DFT results

Task: estimate the r2SCAN meta-GGA result for arsenopyrite-type rhodium diphosphide (space group P2<sub>1</sub>/c, monoclinic).
Answer: shear modulus 119 GPa and Young's modulus of elasticity 293 GPa

Q: What does r2SCAN+rVV10 give for orthorhombic BiSbSe<sub>3</sub>?
A: The atomic volume is 28.4 Å3/atom.

Q: What does r2SCAN meta-GGA give for Ru4 Si1 V3 (space group R-3m, rhombohedral)?
A: The atomic volume is 13.1 Å3/atom.

Q: What does r2SCAN meta-GGA give for inverse perovskite Sc<sub>3</sub>InN(100) surface?
A: The surface energy σ is 1.46 J m-2.

Q: What does r2SCAN meta-GGA give for Al4 C4 Ti1 (space group P-3m1, trigonal)?
A: The formation energy per atom is -0.34 eV/atom.

Task: estimate the r2SCAN meta-GGA result for Ca3 Ge3 In2 O12(110) surface (space group Ia-3d, cubic).
Answer: surface energy σ 2.23 J m-2

Task: estimate the HSE06 hybrid DFT result for Bi1 Sb1 Te1 (space group Pnma, orthorhombic).
Answer: calculated VBM–CBM gap 0.08 eV

Task: estimate the r2SCAN meta-GGA result for Ga1 Ge1 Mg1 N3(010) surface (space group Cc, monoclinic).
Answer: surface energy σ 1.77 J m-2

Q: What does HSE06 hybrid DFT give for Ag2 Ba2 Te3 (space group R-3m, rhombohedral)?
A: The calculated min. direct gap is 2.12 eV and the calculated SOC-corrected band gap is 1.82 eV.

Q: What does r2SCAN meta-GGA give for the (210) surface of SrMnO3 (space group Pm-3m)?
A: The surface energy σ is 1.45 J m-2.

Q: What does r2SCAN meta-GGA give for Bi17 O36 V1 Y6 (space group P1, triclinic)?
A: The formation energy per atom is -1.92 eV/atom.

Q: What does r2SCAN meta-GGA give for Al1 Hf36 P17 Sn18 (space group P-3m1, trigonal)?
A: The calculated VBM–CBM gap is 0.00 eV.

Q: What does r2SCAN meta-GGA give for β-germanium(II) telluride(100) surface?
A: The surface energy σ is 0.20 J m-2.

Task: estimate the r2SCAN meta-GGA result for the (101) surface of CuGaSnS4 (space group I-4).
Answer: surface energy σ 0.51 J m-2

Task: estimate the G₀W₀@r2SCAN (with r2SCAN's spin-orbit coupling added) result for O1 Sb2 Sr4 (space group I4mm, tetragonal).
Answer: calculated E<sub>g</sub>^dir (G0W0+SOC) 2.03 eV and calculated difference between the direct and fundamental band gaps (G0W0+SOC) 0.15 eV

Q: What does r2SCAN+rVV10 give for Ir3 Ni1 (space group I4/mmm, tetragonal)?
A: The formation energy per atom is 0.01 eV/atom.

Q: What does band alignment in G0W0 (on r2SCAN's bands) give for the (110) surface of LiZn2GaSe4 (space group I-42m) (atoms: as cut)?
A: The IP (G0W0) is 6.59 eV and the EA (G0W0) is 3.34 eV.

Task: estimate the r2SCAN+rVV10 result for As1 Te4 Y5(001) surface (space group I4/mmm, tetragonal).
Answer: surface energy σ 0.39 J m-2

Q: What does r2SCAN meta-GGA give for Sc2ZrN3 (space group P-3m1)?
A: The shear modulus is 174 GPa and the Young's modulus of elasticity is 416 GPa.

Task: estimate the HSE06 hybrid DFT result for La3BiO6 (space group R-3).
Answer: calculated VBM–CBM gap 3.87 eV

Q: What does r2SCAN meta-GGA give for FePd7 (space group I4/mmm)?
A: The crystallographic density D<sub>x</sub> is 11.34 g/cm3, the decomposition energy ΔE<sub>d</sub> (compound minus competing phases) is 5 meV atom⁻¹, the cohesive energy (E<sub>coh</sub>) is 4.28 eV/atom and the total density of states (TDOS) at E<sub>F</sub> is 0.73 per eV per atom.

Task: estimate the r2SCAN+rVV10 result for Au1 Br5 Cs2 (space group P4/mmm, tetragonal).
Answer: maximum on-site magnetic moment 0.07 Bohr magnetons, magnetic polarization J 0.01 T and spin polarization ratio at the Fermi energy (absolute value) 11 %

Q: What does r2SCAN meta-GGA give for Co1 N48 W23 (space group C2, monoclinic)?
A: The crystallographic density D<sub>x</sub> is 5.59 g/cm3, the decomposition energy ΔE<sub>d</sub> (compound minus competing phases) is 242 meV atom⁻¹, the cohesive energy (E<sub>coh</sub>) is 6.01 eV/atom and the total density of states (TDOS) at E<sub>F</sub> is 0.10 per eV per atom.

Task: estimate the r2SCAN meta-GGA result for Bi2 O10 Se3(31-1) surface (space group C2/c, monoclinic).
Answer: surface energy σ 0.31 J m-2